Simulation summary

Formula & Space group & Case & Method & Remark & ¹¹⁵In nuclear quadrupole coupling constant [MHz] & net unpaired spin inside the atomic Voronoi polyhedron [electrons] \\
\hline
monoclinic InGaZnO$_4$ & P2/m, No. 10 & Li$_{\mathrm{Zn}}$–V$_{\mathrm{O}}$ complex, Ga and Zn ordered in rows, charge 0, spin 1/2, on the O site with 3 In and 1 Zn at a mean 2.12 Å, about Cs symmetry, nucleus: In with 5 O at 2.13 to 2.19 Å, with the most spin & r2SCAN on HSE06 geometries & this charge is never the stable one & 161 & 0.162 \\